According to r2SCAN+rVV10 with HSE06 band edges, a Mo₀.₅W₀.₅Te₂/hafnium disulfide heterobilayer (remark: unreliable, as it has next to no gap) has an E_c(Mo₀.₅W₀.₅Te₂) - E_c(HfS₂) of 1.13 eV.
At the r2SCAN+rVV10 with HSE06 band edges level, PtSTe on Mo0.25W0.75S2 shows an E_c(PtSTe) - E_c(Mo₀.₂₅W₀.₇₅S₂) of 0.106 eV.